Task: estimate the DFT-LDA result for a Mo-on-As substitution in MgNaAsO4 in I-4, No. 82 (substitution level 1/5) (remark: doubtful: it includes the strain energy of another functional's geometry).
Answer: substitution energy -0.69 eV

Task: estimate the HISS result for a sheet of HfSeTe in Cm (1 layer) (remark: doubtful: this k-mesh is coarse for a metal).
Answer: ionization potential (IP) 5.39 eV

Task: estimate the r2SCAN meta-GGA result for Be7MgC4 in P-43m, No. 215.
Answer: mean atomic volume 7.6 A^3/atom

Task: estimate the r2SCAN meta-GGA result for Ga4Al6P2Sb3As5 in C2.
Answer: harmonic average of the effective mass of holes over crystal directions 0.212 m_0 and ΔH_mix relative to Ga2Al3PAs4 (Imm2) and Ga2Al3PSb4 (Imm2) 19.03 meV per atom

Q: What does rSCAN give for tungsten in Pm-3n, No. 223?
A: The density of electronic states g(E) within roughly 0.4 eV on either side of the Fermi level is 0.388 states/eV per atom.

Q: What does r2SCAN meta-GGA give for AlGaInTe4 in I-4, No. 82 (remark: doubtful: it relaxed to a cell whose proportions differ from the given one's by over 8%)?
A: The E_form is -0.41 eV atom⁻¹.

Q: What does mTASK give for the Pt2W (010) surface in Immm, No. 71 (film thickness 5.9 Å)?
A: The vacuum work function is 4.39 eV.

Task: estimate the r2SCAN meta-GGA result for a Li-on-Au substitution (16-fold site) in Cu7Au6 in R-3m, No. 166 (substitution level 1/24).
Answer: lattice parameter a 4.949 Å, lattice parameter c 26.24 Å, mean distance between the dopant and its 16 nearest neighbours 2.848 Å and ΔV/V (per-atom volumes) -0.250 %

Task: estimate the MACE-MPA-0 (machine-learned potential) result for a Sc-on-Y substitution (6-fold site) in CuY3O6 in P-1, No. 2 (substitution level 1/9).
Answer: substitution energy 0.21 eV

Q: What does DFT-LDA give for the (100) surface of Fr2AsOF5 in I4mm (6.4 Å film)?
A: The EA is 2.49 eV.

Q: What does HSE06 hybrid DFT give for neutral antisite Ge on the Si sublattice in Ag2CaGeSi in I4mm, No. 107 (25-atom supercell, referenced to the pure elements) (remark: doubtful: it includes the strain energy of another functional's geometry)?
A: The defect formation energy is -0.07 eV.

Task: estimate the GGA-PBEsol result for a neutral Zn-on-Hg antisite in HgZnTe2 in Pna21 (32-atom cell, from the pure elements).
Answer: defect formation energy -0.45 eV

Task: estimate the HSE06 hybrid DFT result for the Cu4Au5Mg (101) surface in P4/mmm, No. 123 (film thickness 12.4 Å) (remark: doubtful: it includes the strain energy of another functional's geometry).
Answer: E_surf 1.22 J m-2

Task: estimate the optB88-vdW result for neutral antisite Ga on the Pd sublattice in GaPdRhMg in F-43m, No. 216 (32-atom supercell, referenced to the pure elements) (remark: doubtful: it includes the strain energy of another functional's geometry).
Answer: defect formation energy 2.18 eV

Q: What does MACE-MPA-0 (machine-learned potential) give for CaZn7O8 in P3m1?
A: The K0 is 116 GPa.

Task: estimate the SOGGA result for an Al-on-Zn substitution (6-fold site) in ZnCu2O4 in R3m, No. 160 (substitution level 1/4) (remark: doubtful: it includes the strain energy of another functional's geometry).
Answer: substitution energy -5.16 eV